Task: estimate the EAM (force field) result for Ni₇Ta₆ (space group R3̄m, rhombohedral).
Answer: minimum optical phonon frequency ω_min at the Γ point (imaginary modes negative) 51.73 cm-1

Task: estimate the DFT (PBEsol) result for Zn₃S₂Te (space group Imm2, orthorhombic).
Answer: minimum optical phonon frequency ω_min at the Γ point (imaginary modes negative) 64.09 cm-1

Q: What does SevenNet-l3i5 (machine-learned potential) give for IrCaP (space group I4₁md, tetragonal)?
A: The minimum optical phonon frequency ω_min at the Γ point (imaginary modes negative) is 51.43 cm-1.

Q: What does DFT (PBEsol) give for Ba2Au6AgZn (space group C2/m)?
A: The minimum optical phonon frequency ω_min at the Γ point (imaginary modes negative) is 24.78 cm-1.

Task: estimate the DFT (PBEsol) result for SnNb₂ (space group I4/mmm, tetragonal).
Answer: minimum optical phonon frequency ω_min at the Γ point (imaginary modes negative) 165.6 cm-1

Q: What does MACE-MPA-0+D3(BJ) (machine-learned potential) give for ScCuOS (space group R-3m)?
A: The minimum optical phonon frequency ω_min at the Γ point (imaginary modes negative) is 102.9 cm-1.

Q: What does rVV10 give for TaHf₃Se₈ (space group P2/m, monoclinic)?
A: The minimum optical phonon frequency ω_min at the Γ point (imaginary modes negative) is 39.89 cm-1.

Q: What does PET-MAD-S 1.6 (machine-learned potential) give for TiNbMo2 (space group Fm-3m)?
A: The minimum optical phonon frequency ω_min at the Γ point (imaginary modes negative) is 151.6 cm-1.

Task: estimate the DFT (PBEsol) result for WCaRa₂O₆ (space group Fm3̄m, cubic).
Answer: minimum optical phonon frequency ω_min at the Γ point (imaginary modes negative) 61.52 cm-1, mean clamped-ion dielectric constant 4.597, n_avg (long-wavelength limit, mean over directions) 2.144 and refractive index difference ne − no 0.000

Task: estimate the DFT (PBEsol) result for In₂AuBaGe (space group I4mm, tetragonal).
Answer: minimum optical phonon frequency ω_min at the Γ point (imaginary modes negative) 58.26 cm-1

Task: estimate the DFT (PBEsol) result for Pd3AgCu2 (space group P-3m1).
Answer: minimum optical phonon frequency ω_min at the Γ point (imaginary modes negative) 51.84 cm-1

Q: What does PET-MAD-S 1.6 (machine-learned potential) give for ZnRh₂Nb (space group I4/mmm, tetragonal) (remark: doubtful: it relaxed to a cell whose proportions differ from the given one's by over 8%)?
A: The minimum optical phonon frequency ω_min at the Γ point (imaginary modes negative) is 139.7 cm-1.

Task: estimate the MACE-MPA-0 (machine-learned potential) result for Fe₃Ge₂ (space group R3̄m, rhombohedral).
Answer: minimum optical phonon frequency ω_min at the Γ point (imaginary modes negative) 96.92 cm-1

Task: estimate the PET-OMat-S (machine-learned potential) result for WMo2Co2 (space group I4mm).
Answer: minimum optical phonon frequency ω_min at the Γ point (imaginary modes negative) 106.1 cm-1

Q: What does DFT (PBEsol) give for SnPbSSe (space group R3m, rhombohedral)?
A: The minimum optical phonon frequency ω_min at the Γ point (imaginary modes negative) is 40.09 cm-1.

Q: What does DFT (PBEsol) give for Pt₂MoSi₂Ge (space group Pmc2₁, orthorhombic)?
A: The minimum optical phonon frequency ω_min at the Γ point (imaginary modes negative) is 61.42 cm-1.